Computed values

r2SCAN run on MoPd4Pt4 (space group I4/mmm) finished: distance between nearest platinum atoms = 2.70 Å, Mo–Pd nearest-neighbor distance = 2.74 Å, Mo–Pt nearest-neighbor distance = 2.74 Å
r2SCAN run on Y6CoIn2 (space group Imm2) finished: average net Bader charge per Y atom = 1.21 e, average net Bader charge per Co atom = -2.94 e, average net Bader charge per In atom = -2.17 e